First-principles data

AM05 run on SnSi7 (P3m1) finished: electronic density of states near the Fermi level (within about 0.2 eV) = 0.102 states/eV per atom
DFT-LDA run on hexagonal titanium cobalt germanide TiCoGe (P-62m), ε_[11-20] = -1.2%, uniaxial finished: electronic density of states near the Fermi level (within about 0.2 eV) = 0.883 states/eV per atom, largest local spin magnetic moment μ_spin = 0.003 Bohr magnetons
r²SCAN run on rhombohedral intermetallic Ca2RhZn3 (R-3m) finished: electronic density of states near the Fermi level (within about 0.2 eV) = 0.592 states/eV per atom, free-carrier plasma energy averaged over all directions = 4.459 eV, Drude plasma frequency for light polarized in the basal plane = 4.854 eV, c-axis unscreened plasma energy = 3.538 eV, bulk resistivity × MFP, directional mean = 13.45 10⁻¹⁶ Ω m², ρλ figure of merit for basal-plane transport = 11.65 10⁻¹⁶ Ω m²
GGA-PBEsol run on BeHgGe2As4 (I-42m) finished: electronic density of states near the Fermi level (within about 0.2 eV) = 0.072 states/eV per atom